LAK on r2SCAN geometries gives a Zn atom (bonded to 4 O; 3.86 Å from the defect) at an O vacancy (charge 0; the missing O was bonded to 1 In and 1 Ga; nearest metals In at 1.6 Å, Ga at 1.6 Å, In at 3.2 Å, Zn at 3.6 Å and Ga at 3.8 Å) in low-density amorphous InGaZnO4 (4.75 g/cm³) (remark: such values missed their lab check; a learned potential made the glass) a C_Q (e²qQ/h) of ⁶⁷Zn of 23.0 MHz.